Simulation summary

A randomly mixed alloy of (YxSc1−x)2Si2O7 (x = 0.9) (C2/m) was studied in DFT (r2SCAN), where its mean nearest neighbour distances (Y–O) equals 2.27 Å and its mean nearest neighbour distances (Sc–O) equals 2.15 Å. Si vacancy in Cu2CdSiSe4 (Pmn21) was studied in hybrid DFT (HSE06), where its transition level above valence band (+2/+1) equals 0.38 eV, its transition level below conduction band (+2/+1) equals 1.19 eV, its transition level above valence band (+1/-1) equals 0.59 eV and its transition level below conduction band (+1/-1) equals 0.98 eV. Within hybrid DFT (HSE06), the tetragonal Ca4GeSe5 (110) surface (I4) (top layer GeSe, then CaSe, from the bulk band edges) is found to have an ionization energy of 5.90 eV. The (101) surface of Sc4TiN5 (I4/mmm) (ending in N over Ti and, on the other side, ending in Sc over N, Sc, N, Sc, N and Sc) was studied in DFT (r2SCAN), where its mean surface energy equals 3.04 J/m² and its mean tensile surface stress averaged over directions equals -0.3 N/m. Within r2SCAN+rVV10, monoclinic In2AlSnSe6 (C2/c) is found to have an energy of formation of -0.60 eV/atom. Within DFT (r2SCAN), the monoclinic Co3Ni8 (31-2) surface (C2/m) (top layer Co3Ni8, then Co3Ni8) is found to have a moment within spheres of topmost atoms (Co) of 2.05 μB and a moment within spheres of topmost atoms (Ni) of 0.83 μB. A Mo-on-Ca antisite (Mo_Ca) in scheelite-type CaMoO4 was studied in hybrid DFT (HSE06), where its transition level above valence band (+4/+3) equals 0.97 eV, its transition level below conduction band (+4/+3) equals 4.10 eV, its transition level above valence band (+3/+2) equals 1.90 eV, its transition level below conduction band (+3/+2) equals 3.16 eV, its transition level above valence band (+2/+1) equals 2.62 eV and its transition level below conduction band (+2/+1) equals 2.44 eV. Within r2SCAN with HSE06 band edges, a Zr atom occupying a Pr lattice site (Zr_Pr) in triclinic NaPr(SeO4)2 (P-1) (in equilibrium with the host's decomposition products) is found to have a formation energy with Fermi level in mid gap of 1.91 eV. The (110) surface of Mg3Ir3Si8 (F-43m) (ending in MgSi2 over 2 Ir and 4 Si) was studied in DFT (r2SCAN), where its surface energy equals 1.47 J/m2. Within DFT (r2SCAN), a single Fe ↔ Ge site swap in monoclinic Fe6Ge5 (C2/m) (charge: 0) is found to have an energy to exchange two nearby atoms of 0.72 eV. Within DFT (r2SCAN), the (121) face of sinhalite (MgAlBO4) (top layer a half-occupied layer of O, then 3 O) is found to have a filled surface states above valence top of 1.60 eV, an empty surface states below conduction bottom of 1.13 eV and a tensile surface stress averaged over directions of 0.0 N/m. Within r2SCAN with HSE06 band edges, an Al atom occupying a Zn lattice site (Al_Zn) in tetragonal Zn5TeSe4 (I-4m2) (reduced coordinates (0, 0, 0.4), position 4e) is found to have a transition level above valence band (+1/0) of 2.05 eV and a transition level below conduction band (+1/0) of 0.02 eV. The (103) surface of LaFeRhGe2 (I-4m2) (ending in half a plane of Fe over Ge and, on the other side, ending in half a plane of Fe over Rh) was studied in DFT (r2SCAN), where its mean surface energy equals 1.23 J/m² and its mean tensile surface stress averaged over directions equals 0.8 N/m. Within hybrid DFT (HSE06), Zn on Sn's site in BaZn3Sn4O12 (Im-3) is found to have a transition level above valence band (+2/+1) of 0.28 eV, a transition level below conduction band (+2/+1) of 2.67 eV, a transition level above valence band (+1/-2) of 1.01 eV and a transition level below conduction band (+1/-2) of 1.94 eV. The (001) surface of MoMn2B4 (Immm) (ending in Mn over B) was studied in DFT (r2SCAN), where its tensile surface stress averaged over directions equals 0.4 N/m. The (01-12) surface of CeMg2Ni9 (R-3m) (ending in 3 Ni over Mg) was studied in DFT (r2SCAN), where its moment within spheres of topmost atoms (Ni) equals 0.51 μB and its moment within spheres of topmost atoms (Ce) equals 0.45 μB. Within PBE0, a complex of a N atom occupying an O lattice site and a Sn atom occupying a Ga lattice site (N_O–Sn_Ga) in monoclinic InGaZnO4 (P2/m) (ordered alloy structure) is found to have a binding energy (positive if they attract) (N_O(0) + Sn_Ga(+1) → N_O–Sn_Ga(+1)) of 0.00 eV and a binding energy (positive if they attract) (N_O(-1) + Sn_Ga(+1) → N_O–Sn_Ga(0)) of 0.81 eV. Within r2SCAN+rVV10, the (010) surface of CuInTeS (Cc) (ending in InTe over S) is found to have an outer atoms move out from slab middle (In) of -0.57 Å and an outer atoms move out from slab middle (Te) of 0.11 Å. Within DFT (r2SCAN), the (001) surface of Tm2ZnS4 (Pnma) (ending in Zn over half a plane of S, S and 4 Tm, from the bulk band edges) (remark: 4f levels left out) is found to have an ionization energy of 6.33 eV. Within r2SCAN with HSE06 band edges, interstitial H in Ag3AuSeS (I213) (in the growth that favours it most) is found to have a formation energy with Fermi level in mid gap of 1.19 eV. An O atom occupying a P lattice site (O_P) in chalcopyrite BeSnP2 (Δμ at the growth limit of lowest defect ΔHf) was studied in r2SCAN with HSE06 band edges (remark: further charges may be stable), where its formation energy with Fermi level at valence band top (charge +1) equals 2.90 eV, its formation energy with Fermi level at valence band top (charge 0) equals 3.63 eV and its formation energy with Fermi level at valence band top (charge -1) equals 4.13 eV. A Na atom occupying a Ca lattice site (Na_Ca) in aragonite CaCO3 was studied in r2SCAN with HSE06 band edges (remark: further charges may be stable), where its transition level above valence band (0/-1) equals 1.54 eV and its transition level below conduction band (0/-1) equals 4.67 eV. The (011) surface of Ba3IrO5 (Immm) (ending in half a plane of Ba over O, Ba and O) was studied in DFT (r2SCAN), where its surface energy equals 0.71 J/m2. Within r2SCAN on a learned potential's paths, O vacancy (V_O) diffusion in rhombohedral Ga3AlO6 (R-3) (ion charge: -2, path: the easiest) is found to have a migration barrier of 1.34 eV.